DFT results

LDA gives Ta3W2 (I4/mmm) an electronic density of states near the Fermi level (within about 0.4 eV) of 0.908 states/eV per atom.
HISS predicts that an Au_Pd center (next to 4 Hf and 8 Pd) in ScHfPd6 (P4/mmm) (1 in every 24 substituted) (remark: doubtful: the average over energy may be far from the value at the Fermi level itself, and can even change the other way) has an electronic density of states near the Fermi level (within about 0.4 eV) of 0.131 states/eV per atom.
TM predicts that Pt8PdAl2 (C2/m) has an electronic density of states near the Fermi level (within about 0.4 eV) of 0.713 states/eV per atom.
LDA predicts that a neutral Ru_Ir center (14-fold site) in RuIr2NiAl4 (P4mm) (32-atom supercell) has an electronic density of states near the Fermi level (within about 0.4 eV) of 0.272 states/eV per atom.
HSEsol gives Zr4N3 (P-1) an electronic density of states near the Fermi level (within about 0.4 eV) of 0.298 states/eV per atom.
r²SCAN predicts that a neutral O_i center in Ta2CoAl3 (P63/mmc) (36-atom supercell) has an electronic density of states near the Fermi level (within about 0.4 eV) of 0.605 states/eV per atom.
PBEsol gives Ta2NbCoWMo4 (Cm) an electronic density of states near the Fermi level (within about 0.4 eV) of 0.741 states/eV per atom, a spin polarization near the Fermi level of 6.74 %, a highest spin moment of any atom of 1.166 μB and an energy of mixing ΔE_mix (reference states: Ta2NbW2Mo4 and Ta2NbCo2Mo4, both in space group C2/m) of 35.43 meV/atom.
r²SCAN+SOC predicts that CaPtSi (P213) has an electronic density of states near the Fermi level (within about 0.4 eV) of 0.261 states/eV per atom.
PBEsol gives a W_Sc center in ScZn2 (P-62m) (1 in every 9 substituted) an electronic density of states near the Fermi level (within about 0.4 eV) of 0.508 states/eV per atom.
PBEsol predicts that Ta6TiC7 (R-3m) has an electronic density of states near the Fermi level (within about 0.4 eV) of 0.304 states/eV per atom, an arithmetic mean of the Voigt and Reuss shear moduli of 229.9 GPa, a modulus of elasticity (Hill average) of 560.1 GPa, an elastic stiffness c11 of 627.8 GPa, an elastic stiffness c12 of 164.2 GPa and an elastic stiffness c13 of 204.5 GPa.
r²SCAN gives Sc4Pt3Ga (R-3m) an electronic density of states near the Fermi level (within about 0.4 eV) of 0.564 states/eV per atom.
TM predicts that CaFe4Sb12 skutterudite has an electronic density of states near the Fermi level (within about 0.4 eV) of 0.584 states/eV per atom, a spin polarization near the Fermi level of -57.67 % and a highest spin moment of any atom of 0.605 μB.
HSE06 gives a Cd_Co center in Ta2Co (I4/mcm) (1 in every 8 substituted) an electronic density of states near the Fermi level (within about 0.4 eV) of 0.613 states/eV per atom.
PBEsol gives La3Ni3Ge2 (Cmcm) an electronic density of states near the Fermi level (within about 0.4 eV) of 0.815 states/eV per atom, an arithmetic mean of the Voigt and Reuss shear moduli of 17.10 GPa, a modulus of elasticity (Hill average) of 47.45 GPa, a VRH Poisson's ratio of 0.388, a longitudinal wave velocity of the polycrystalline aggregate of 3.599 km/s and a speed of sound (shear waves, polycrystal) of 1.541 km/s.
r²SCAN gives CuZrP2 (P4/nmm) an electronic density of states near the Fermi level (within about 0.4 eV) of 0.269 states/eV per atom.
PBEsol gives a Sb_P center (next to 2 Sc and 4 Zr) in ScZrP2 (P4/mmm) (1 in every 16 substituted) an electronic density of states near the Fermi level (within about 0.4 eV) of 0.338 states/eV per atom.
PBEsol predicts that a neutral V_W center (next to 4 Nb, 2 Ta and 2 W) in TaNb2W5 (I4/mmm) (32-atom supercell) has an electronic density of states near the Fermi level (within about 0.4 eV) of 0.625 states/eV per atom.
PBEsol predicts that a Hf_Ti center (13-fold site) in Ti4Rh3Co (P4/mmm) (1 in every 16 substituted) has an electronic density of states near the Fermi level (within about 0.4 eV) of 1.119 states/eV per atom, a spin polarization near the Fermi level of 3.15 % and a highest spin moment of any atom of 0.692 μB.
r²SCAN gives Zr3RuAl3Ge2 (P31m) an electronic density of states near the Fermi level (within about 0.4 eV) of 0.506 states/eV per atom.
r²SCAN+SOC predicts that a neutral V_Ru center (next to 7 Al, 6 Ru and 1 Ta) in TaRu6Al5 (Cmmm) (36-atom supercell) has an electronic density of states near the Fermi level (within about 0.4 eV) of 0.593 states/eV per atom.
r²SCAN gives a Pb_Ta center in Ta2Nb2MoP5 (P-6m2) (1 in every 6 substituted) an electronic density of states near the Fermi level (within about 0.4 eV) of 0.336 states/eV per atom.
r²SCAN gives a neutral N_i center in Ir3CuAl4 (P4/mmm) (32-atom supercell) (remark: doubtful: the average over energy may be far from the value at the Fermi level itself, and can even change the other way) an electronic density of states near the Fermi level (within about 0.4 eV) of 0.192 states/eV per atom.
optB88-vdW predicts that an Y_Pd center in Pd2In3 (P-3m1) (x_Y = 5.56%) has an electronic density of states near the Fermi level (within about 0.4 eV) of 0.346 states/eV per atom.
HSE06 predicts that Sr substituting for Ba (site 2 of 4) in Ba7Al13 (P-3m1) (1 in 14) has an electronic density of states near the Fermi level (within about 0.4 eV) of 0.373 states/eV per atom.
optB88-vdW predicts that a neutral H_i center in Y2Pt5Cu5 (Pmmm) (24-atom supercell) has an electronic density of states near the Fermi level (within about 0.4 eV) of 0.367 states/eV per atom.
r²SCAN predicts that a Ti_Hf center (site 1 of 3) in Hf5Fe4Al (P4/mmm) (1 in every 20 substituted) has an electronic density of states near the Fermi level (within about 0.4 eV) of 0.457 states/eV per atom, a spin polarization near the Fermi level of 35.37 %, a total magnetic moment per cell of 4.892 μB and a highest spin moment of any atom of 1.209 μB.
r²SCAN+SOC predicts that HfMo11Ge4 (Cc) (distant pair) has an electronic density of states near the Fermi level (within about 0.4 eV) of 0.458 states/eV per atom.
MS-B86bl predicts that Sc4Ni4Ga3Si (P2/m) has an electronic density of states near the Fermi level (within about 0.4 eV) of 0.672 states/eV per atom.
PBEsol predicts that CaIrP (P213) has an electronic density of states near the Fermi level (within about 0.4 eV) of 0.252 states/eV per atom, an arithmetic mean of the Voigt and Reuss shear moduli of 25.96 GPa, a modulus of elasticity (Hill average) of 72.27 GPa, an elastic stiffness c11 of 128.8 GPa, an elastic stiffness c12 of 102.7 GPa and an elastic stiffness c44 of 40.99 GPa.
HSE06 gives Al4Se3S2 (C2/m) an electronic density of states near the Fermi level (within about 0.4 eV) of 0.183 states/eV per atom.
PBEsol gives HfTi2Fe3Ir3Ga3 (Imm2) an electronic density of states near the Fermi level (within about 0.4 eV) of 0.344 states/eV per atom.
LDA predicts that CoIr3Pt4Si4 (I-42m) has an electronic density of states near the Fermi level (within about 0.4 eV) of 0.563 states/eV per atom.